First-principles data

[a mean-field microkinetic model on RPBE//rev-vdW-DF2 (worse than guessing on published processes)] thermal ALD of Ru on Ru(0001) from Ru(CH2CHCHCH2)(CO)3, then O2, then H2, doses: 10 Pa for 2 s then 100 Pa for 10 s then 100 Pa for 10 s, with 5 s purges (remark: this model missed its lab check; the precursor already loosens a ligand as it lands; the model has no sink for the precursor's carbon, so any that stays limits growth): lower limit of the ALD temperature window (scanned from 50 to 400 °C) = 200 °C
[a mean-field microkinetic model on RPBE//rev-vdW-DF2 (worse than guessing on published processes)] MoH2Cp2/purge/O₂/purge/NH₃/purge recipe for thermal ALD of Mo on Mo(110), doses: 10 Pa for 2 s then 100 Pa for 10 s then 100 Pa for 10 s, with 5 s purges (remark: this model missed its lab check; the model has no sink for the precursor's carbon, so any that stays limits growth; saturation is unsure, as dense layers rebuild the surface): lower limit of the ALD temperature window (scanned from 50 to 400 °C) = 300 °C
[a mean-field microkinetic model on optB88-vdW//rev-vdW-DF2 (worse than guessing on published processes)] thermal ALD of Rh on Rh(111) using sequential pulses of Rh(EtCp)(COD), NH₃ and H₂, doses: 10 Pa for 2 s then 100 Pa for 10 s then 100 Pa for 10 s, with 5 s purges, cod: 1,5-cyclooctadiene (remark: this model missed its lab check; the model has no sink for the precursor's carbon, so any that stays limits growth; the window has gaps; near this end, the cycles swing, perhaps falsely, and their mean is taken): lower limit of the ALD temperature window (scanned from 50 to 400 °C) = 275 °C
[a mean-field microkinetic model on rev-vdW-DF2 (worse than guessing on published processes)] three-step thermal Ir ALD on Ir(111) (Ir(Me-amd)(CO)₂ → O₂ → H₂), doses: 10 Pa for 2 s then 100 Pa for 10 s then 100 Pa for 10 s, with 5 s purges, Me-amd: N,N'-dimethylacetamidinate (remark: this model missed its lab check; the model has no sink for the precursor's carbon, so any that stays limits growth; rests on which adsorbates are assumed to crowd each other; the precursor may go on decomposing, so the real window may end far lower; the film may be impure; by-products leave only because the model's crowding weakens their binding): lower limit of the ALD temperature window (scanned from 50 to 400 °C) = 150 °C
[a mean-field microkinetic model on r2SCAN+rVV10//rev-vdW-DF2 (worse than guessing on published processes)] NiCl₂/SiH₂I₂ thermal ALD of NiSi (NiCl₂ dosed first) on Ni/Si-terminated NiSi(111), doses: 10 Pa for 2 s then 100 Pa for 10 s, with 5 s purges (remark: this model missed its lab check; growth from the precursor alone may be false; some by-products' volatility is assumed; a dose's limit may be the assumed depth at some temperatures): lower limit of the ALD temperature window (scanned from 50 to 400 °C) = 150 °C, ALD process window, max. temperature (50–400 °C scanned) = 200 °C
[a mean-field microkinetic model on optB88-vdW//rev-vdW-DF2 (worse than guessing on published processes)] thermally driven atomic layer deposition of RhSi on RhSi(011) (MnP prototype, b < a < c, Si termination) with the [RhCl(PF₃)₂]2 half-cycle followed by the Si₂H₆ half-cycle, doses: 10 Pa for 2 s then 100 Pa for 10 s, with 5 s purges (remark: this model missed its lab check; growth from the precursor alone may be false; some by-products' volatility is assumed; saturation is unsure, as dense layers rebuild the surface; a dose's limit may be the assumed depth at some temperatures): lower limit of the ALD temperature window (scanned from 50 to 400 °C) = 325 °C, ALD process window, max. temperature (50–400 °C scanned) = 350 °C
[a mean-field microkinetic model on r2SCAN+rVV10//rev-vdW-DF2 (worse than guessing on published processes)] thermal ALD of RhAl on Al/Rh-terminated RhAl(110) from Rh(CH2CHCH2)3, then Al(CH3)2Cl, then H2, doses: 10 Pa for 2 s then 100 Pa for 10 s then 100 Pa for 10 s, with 5 s purges (remark: this model missed its lab check; the model has no sink for the precursor's carbon, so any that stays limits growth): lower limit of the ALD temperature window (scanned from 50 to 400 °C) = 125 °C
[a mean-field microkinetic model on r2SCAN+rVV10//rev-vdW-DF2 (worse than guessing on published processes)] thermally activated (plasma-free) ALD of CoSi₂ on CoSi₂(111) with Si termination, half-cycles in the order CoCl₂, SiH₄, doses: 10 Pa for 2 s then 100 Pa for 10 s, with 5 s purges (remark: this model missed its lab check; growth from the precursor alone may be false; some by-products' volatility is assumed; saturation is unsure, as dense layers rebuild the surface; a dose's limit may be the assumed depth at some temperatures): lower limit of the ALD temperature window (scanned from 50 to 400 °C) = 100 °C, ALD process window, max. temperature (50–400 °C scanned) = 275 °C